DFT results

1. a free-standing (111) film of 3 cation layers cut from polar orthorhombic (Pca21) Hf0.5Zr0.5O2, polar axis c, Hf and Zr in alternate planes, with 1 × (F⁻ added on the positive face and O replaced by F on the negative face) per 45 Å² cell: LDA on r²SCAN+rVV10 geometries (remark: not checked against measurements) specific surface energy (mean of both faces, relative to the crystal and free HF and H2O at 0 K) 1.00 J/m2, energy with respect to the bulk monoclinic (P21/c) phase and isolated HF and H2O molecules at 0 K 516.4 meV per cation, parent-crystal ΔE vs. bulk monoclinic (P21/c) 43.3 meV per cation, E(modified film + released H2O) − E(bare film + consumed HF), per pair of charges added to the faces -2.915 eV, vacuum level difference between the polar faces (positive minus negative) 0.33 eV
2. freestanding (010)-oriented monoclinic HfO2 (P21/c) thin film with a thickness of 6 cation layers, with 1 H2O taken up on each face per 26 Å² cell: PBEsol on r²SCAN+rVV10 geometries (remark: the same calculation in r2SCAN+rVV10 missed its lab check) specific surface energy (mean of both faces, relative to the crystal and free H2O at 0 K) 0.62 J/m2, reaction energy per H2O taken up by the bare film (negative if exothermic) -1.407 eV
3. freestanding (-111)-oriented monoclinic ZrO2 (P21/c) thin film with a thickness of 5 cation layers, with 4 × (O replaced by NH) on each face per 44 Å² cell: r²SCAN+rVV10 (remark: not checked against measurements) specific surface energy (mean of both faces, relative to the crystal and free NH3 and H2O at 0 K) 3.03 J/m2, energy with respect to the bulk monoclinic (P21/c) phase and isolated NH3 and H2O molecules at 0 K 838.1 meV per cation, surface functionalization energy per O replaced by NH (from the bare film, reactant NH3, byproduct H2O, negative if downhill) 1.152 eV